{"formula": "Cu2InGaS4", "sg": "I-4", "xc": "DFT (r2SCAN)", "Fröhlich binding energy for holes [meV]": 24, "electron Fröhlich polaron binding energy [meV]": 9}
{"formula": "SrAl₄O₇", "sg": "C2/c", "xc": "DFT (r2SCAN)", "Fröhlich binding energy for holes [meV]": 470, "electron Fröhlich polaron binding energy [meV]": 151}
{"formula": "cristobalite-type BPO₄", "xc": "DFT (r2SCAN)", "Fröhlich binding energy for holes [meV]": 530, "electron Fröhlich polaron binding energy [meV]": 192}
{"formula": "rhombohedral YOF", "sg": "R3̄m", "xc": "DFT (r2SCAN)", "Fröhlich binding energy for holes [meV]": 435, "electron Fröhlich polaron binding energy [meV]": 299}
{"formula": "Sb₂AsS₂", "sg": "C2/m", "xc": "DFT (r2SCAN)", "Fröhlich binding energy for holes [meV]": 16, "electron Fröhlich polaron binding energy [meV]": 14}
{"formula": "KNdPdO3", "sg": "C2/m", "xc": "DFT (r2SCAN)", "Fröhlich binding energy for holes [meV]": 243, "electron Fröhlich polaron binding energy [meV]": 109}
{"formula": "AgAsS2", "sg": "R-3", "xc": "DFT (r2SCAN)", "Fröhlich binding energy for holes [meV]": 34, "electron Fröhlich polaron binding energy [meV]": 38}
{"formula": "1T-HfS2", "sg": "P-3m1", "xc": "DFT (r2SCAN)", "Fröhlich binding energy for holes [meV]": 67, "electron Fröhlich polaron binding energy [meV]": 54}
{"formula": "CdIn₂SiAs₄", "sg": "I4̄2m", "xc": "DFT (r2SCAN)", "Fröhlich binding energy for holes [meV]": 7, "electron Fröhlich polaron binding energy [meV]": 2}
{"formula": "Sr₆GaN₅", "sg": "P6₃/mcm", "xc": "DFT (r2SCAN)", "Fröhlich binding energy for holes [meV]": 149, "electron Fröhlich polaron binding energy [meV]": 56}
{"formula": "Na₃GaS₃", "sg": "P2₁/c", "xc": "DFT (r2SCAN)", "Fröhlich binding energy for holes [meV]": 158, "electron Fröhlich polaron binding energy [meV]": 61}
{"formula": "Th₃P₄", "sg": "I4̄3d", "xc": "DFT (r2SCAN)", "Fröhlich binding energy for holes [meV]": 16, "electron Fröhlich polaron binding energy [meV]": 10}
{"formula": "zinc blende BeS", "sg": "F4̄3m", "xc": "DFT (r2SCAN)", "Fröhlich binding energy for holes [meV]": 58, "electron Fröhlich polaron binding energy [meV]": 41}
{"formula": "InSe₃", "sg": "P1", "xc": "DFT (r2SCAN)", "Fröhlich binding energy for holes [meV]": 20, "electron Fröhlich polaron binding energy [meV]": 10}
{"formula": "CuGaSiSe₄", "sg": "I4̄", "xc": "DFT (r2SCAN)", "Fröhlich binding energy for holes [meV]": 18, "electron Fröhlich polaron binding energy [meV]": 10}
{"formula": "MgGeAs2", "sg": "I-42d", "xc": "DFT (r2SCAN)", "Fröhlich binding energy for holes [meV]": 7, "electron Fröhlich polaron binding energy [meV]": 4}
{"formula": "BaSr3Ti4O12", "sg": "I4mm", "xc": "DFT (r2SCAN)", "Fröhlich binding energy for holes [meV]": 253, "electron Fröhlich polaron binding energy [meV]": 171}
{"formula": "Cu₂CdGeSe₃S", "sg": "Cm", "xc": "DFT (r2SCAN)", "Fröhlich binding energy for holes [meV]": 9, "electron Fröhlich polaron binding energy [meV]": 3}
{"formula": "Li2SrNiH6", "sg": "C2/m", "xc": "DFT (r2SCAN)", "Fröhlich binding energy for holes [meV]": 109, "electron Fröhlich polaron binding energy [meV]": 118}
{"formula": "monoclinic Dy₂O₃", "xc": "DFT (r2SCAN)", "Fröhlich binding energy for holes [meV]": 308, "electron Fröhlich polaron binding energy [meV]": 191}
{"formula": "Hf₂TiO₆", "sg": "P4₂/mnm", "xc": "DFT (r2SCAN)", "Fröhlich binding energy for holes [meV]": 265, "electron Fröhlich polaron binding energy [meV]": 411}
{"formula": "SrSi₂O₅", "sg": "Cmce", "xc": "DFT (r2SCAN)", "Fröhlich binding energy for holes [meV]": 433, "electron Fröhlich polaron binding energy [meV]": 159}
{"formula": "rock salt PbSe", "sg": "Fm3̄m", "xc": "DFT (r2SCAN)", "Fröhlich binding energy for holes [meV]": 9, "electron Fröhlich polaron binding energy [meV]": 10}
{"formula": "BaSi2O5", "sg": "Pnma", "xc": "DFT (r2SCAN)", "Fröhlich binding energy for holes [meV]": 460, "electron Fröhlich polaron binding energy [meV]": 151}
{"formula": "BaCu₂Te₂", "sg": "Pnma", "xc": "DFT (r2SCAN)", "Fröhlich binding energy for holes [meV]": 11, "electron Fröhlich polaron binding energy [meV]": 13}
{"formula": "MgCdSn₂As₄", "sg": "I4̄", "xc": "DFT (r2SCAN)", "Fröhlich binding energy for holes [meV]": 5, "electron Fröhlich polaron binding energy [meV]": 2}
{"formula": "nowackiite (Cu₆Zn₃As₄S₁₂)", "xc": "DFT (r2SCAN)", "Fröhlich binding energy for holes [meV]": 12, "electron Fröhlich polaron binding energy [meV]": 12}
{"formula": "Ba₂ZnO₃", "sg": "C2/c", "xc": "DFT (r2SCAN)", "Fröhlich binding energy for holes [meV]": 333, "electron Fröhlich polaron binding energy [meV]": 101}
{"formula": "α-AlF3", "sg": "R-3c", "xc": "DFT (r2SCAN)", "Fröhlich binding energy for holes [meV]": 760, "electron Fröhlich polaron binding energy [meV]": 241}
{"formula": "Mg4Nb2O9", "sg": "P-3c1", "xc": "DFT (r2SCAN)", "Fröhlich binding energy for holes [meV]": 338, "electron Fröhlich polaron binding energy [meV]": 260}
{"formula": "SrZnO₂", "sg": "Pnma", "xc": "DFT (r2SCAN)", "Fröhlich binding energy for holes [meV]": 325, "electron Fröhlich polaron binding energy [meV]": 95}
{"formula": "ordered Ga₀.₅Al₀.₅Sb", "sg": "R3m", "xc": "DFT (r2SCAN)", "Fröhlich binding energy for holes [meV]": 3, "electron Fröhlich polaron binding energy [meV]": 1}